* Ca$_{4}$LaB$_{3}$O$_{10}$ (#8), 10 GPa: DFT-PBEsol lowest optical phonon frequency at Γ (imaginary shown as negative) 38.39 cm-1, mean electronic dielectric constant ε$_{∞}$ 3.376, polarization-averaged long-wavelength refractive index 1.837
* potassium barium antimonide (KBaSb) (#216): r2SCAN+D4 (remark: doubtful) direction-averaged hole mass m$_{h}$ (harmonic mean) 1.177 mₑ